{"compound": "Ta₃WO₆", "space_group": "R3", "method": "LDA", "density of states within about 0.4 eV of the Fermi level [states/eV per atom]": 0.536}
{"compound": "TiRhAs", "space_group": "F-43m", "method": "LDA", "formation energy [eV per atom]": -0.9}
{"compound": "YNi₄Si", "space_group": "Cmmm", "system": "same cell size and shape as YNi₄Al", "method": "GGA-PBEsol", "density of states within about 0.2 eV of the Fermi level [states/eV per atom]": 0.654, "Drude plasma energy (mean over directions) [eV]": 4.336, "resistivity times mean free path, ρλ (mean over directions) [10⁻¹⁶ Ω m²]": 10.96}
{"compound": "AuInS₂", "space_group": "R-3m", "method": "GGA-PBEsol", "elastic constant C33 [GPa]": 248.3, "elastic constant C44 [GPa]": 5.55, "Poisson's ratio (Hill average)": 0.398, "longitudinal speed of sound in a polycrystal [km/s]": 3.595, "transverse speed of sound in a polycrystal [km/s]": 1.482, "elastic Debye temperature [K]": 174.4}
{"compound": "Sb₃GaN₂As₂", "space_group": "Cmm2", "method": "LDA", "remark": "doubtful: it includes the strain energy of another functional's geometry", "formation energy [eV per atom]": 0.3}
{"compound": "Al₂NP", "space_group": "Pmc2₁", "system": "at 8 GPa", "method": "r²SCAN", "lowest optical phonon at the zone centre (negative if imaginary) [cm⁻¹]": 137.4, "mean lattice thermal conductivity at 300 K [W/(m K)]": 69.15, "mean lattice thermal conductivity at 300 K with a single isotope of each element [W/(m K)]": 69.17}
{"compound": "KLi₂As", "space_group": "Pmmn", "method": "PBEsol+D3(BJ)", "formation energy [eV per atom]": -0.6}
{"compound": "NaLi₂AcP₂", "space_group": "P-3m1", "system": "ε_biax = -4.5% in the (0001) plane", "method": "MACE-MPA-0 (machine-learned potential)", "energy relative to the unstrained cell [meV/atom]": 29.31, "mean in-plane stress, positive in tension [GPa]": -5.155}
{"compound": "LaAlPAs", "space_group": "R3m", "method": "GGA-PBEsol", "remark": "doubtful", "hole mass (harmonic mean over directions) [m_e]": 0.995}
{"compound": "ordered Cd₀.₂Hg₀.₄Zn₀.₄Se", "space_group": "I-4m2", "system": "ε_biax = -2% in the (001) plane", "method": "r²SCAN", "remark": "without LO-TO splitting", "highest zone-center phonon [cm⁻¹]": 222}
{"compound": "CaCu₂Sn", "space_group": "R-3m", "system": "same cell size and shape as CaPd₂Sn", "method": "LDA", "density of states within about 0.2 eV of the Fermi level [states/eV per atom]": 0.243}
{"compound": "TiTaMnNi", "space_group": "F-43m", "method": "r²SCAN", "remark": "without LO-TO splitting", "highest zone-center phonon [cm⁻¹]": 265}